Compound, Symmetry, Theory, Calculated density [g/cm³], Signed distance to the hull of all other phases (positive above) [meV per atom], Cohesive energy of the solid [eV/atom], D(EF) [per eV per atom]
Sr3Ni4In4, I-43m, DFT (r2SCAN), 6.41, 43, 3.39, 0.57
Ca2Ir2Si, C2/c, DFT (r2SCAN), 8.11, -70, 5.42, 0.23